Computed values

Within PBEsol ΔSCF on r²SCAN+rVV10 geometries, a Cr atom (in C5CrO5; bonded to 5 C, and to O of the surface) of the adsorbed product of the step Cr(CO)6 → Cr(CO)5* + CO on hydroxylated α-Al2O3(0001), with 15.3 bridging OH per nm² (coverage 0.73 per nm²) (remark: its lab check passed, but had no case like this; its calibration, in a metal, may not carry over; the product may have lower forms; less sure for a transition metal in a compound) is found to have a core-level Cr 2p3/2 binding energy (from the vacuum level of the adsorbate-free surface, calibrated to one measured line) of 579.62 eV.
A Cr atom (in C5CrO5; bonded to 5 C, and to O of the surface) of the adsorbed product of the step Cr(CO)6 → Cr(CO)5* + CO on hydroxylated m-HfO₂(1̄11) slab with 2.3 singly coordinated and 2.3 bridge-bonded OH groups per nm² of surface (0.76 nm⁻² coverage) was studied in PBEsol ΔSCF on r²SCAN+rVV10 geometries (remark: its lab check passed, but had no case like this; its calibration, in a metal, may not carry over; the product may have lower forms; less sure for a transition metal in a compound), where its core-level Cr 2p3/2 binding energy (from the vacuum level of the adsorbate-free surface, calibrated to one measured line) equals 580.31 eV.